Within r2SCAN, the 11 O atoms (those within 4 Å of the defect) at an O vacancy holding one H (charge -1; as H on metal; the missing O was bonded to 3 In; nearest metals In at 1.6 Å, In at 2.1 Å, Ga at 3.1 Å, In at 3.5 Å and In at 3.6 Å) in amorphous In-Ga oxide (In:Ga = 1:1) (remark: not checked against measurements; a learned potential made the glass; it may ionize in a larger cell; metals trap two of the electrons, and in HSE06 such forms are almost never as stable as charge +1; without the cell's charged background, about 0.2 eV higher per unit of positive charge) is found to have a mean initial-state O 1s binding-energy shift (relative to the same atoms without the defect) of -0.12 eV.